First-principles data

- ScAuGe(10-10) slab (P6₃mc, No. 186), t_film = 14.9 Å: r2SCAN electron work function 4.89 eV
- ScSbSTe2 (R3m), sheet, 1 layer: PBE+D3(BJ) cleaving energy 0.65 J m⁻²
- matlockite-type PbFBr, S dopant on a Br site, substitution level 1/8: vdW-DF total spin magnetic moment of the cell 1 μ_B, maximum local spin moment 0.715 μ_B
- In₂Ga₃AlAs₆ (P3m1, No. 156), neutral Ga antisite on the In site (site 1 of 2), periodic cell with 36 atoms: PBEsol mean radial displacement of the defect's first coordination shell (positive outward) -0.124 angstrom, largest atomic shift in the host crystal 0.140 angstrom
- body-centered cubic gold(111) slab, t_film = 16.2 Å: EAM (force field) surface formation energy 1.56 J m⁻² [observed: Au (Fm-3m): mean surface energy = 1.39 J/m² (at melting point)]
- In₂CTe(11-20) slab (R3m, No. 160), t_film = 4.0 Å: PBE average nearest-neighbor distance 2.317 angstrom, z_max − z_min of the slab's atomic positions 2.679 angstrom, shortest interatomic distance d_min 2.132 angstrom
- CaCl₂ (calcium chloride), (001)-oriented slab, slab thickness of about 10 Å: LDA EA 2.11 eV
- Ba3SrSc2Nb2O12 (P4mm): PBE (remark: doubtful) direction-averaged hole mass mh (harmonic mean) 1.592 m₀